{"compound": "hexagonal Ga₂Ni₄ZrY", "space_group": "P6̄m2, hexagonal", "method": "DFT (r2SCAN)", "field gradient Vzz (Ga) [×10²¹ V/m²]": 10.6, "field gradient's asymmetry (Ga)": 0.00, "quadrupole coupling size (Ga) [MHz]": 43.6, "highest NQR line (Ga) [MHz]": 21.8}
{"compound": "triclinic Co₂CdKCl₈", "space_group": "P1̄, triclinic", "method": "r²SCAN+U+rVV10", "field gradient Vzz (Co) [×10²¹ V/m²]": -5.58, "field gradient's asymmetry (Co)": 0.07, "quadrupole coupling size (Co) [MHz]": 56.7, "highest NQR line (Co) [MHz]": 12.1}
{"compound": "orthorhombic BiLi₅S₄", "space_group": "Immm, orthorhombic", "method": "DFT (r2SCAN)", "field gradient Vzz (Bi) [×10²¹ V/m²]": -6.75, "field gradient's asymmetry (Bi)": 0.68, "quadrupole coupling size (Bi) [MHz]": 68.9, "highest NQR line (Bi) [MHz]": 11.0}
{"compound": "PbBiVO5", "space_group": "P-1", "method": "DFT (r2SCAN)", "field gradient Vzz (Pb) [×10²¹ V/m²]": -17.4, "field gradient's asymmetry (Pb)": 0.43, "field gradient Vzz (Bi) [×10²¹ V/m²]": -67.0, "field gradient's asymmetry (Bi)": 0.29, "quadrupole coupling size (Bi) [MHz]": 684, "highest NQR line (Bi) [MHz]": 113}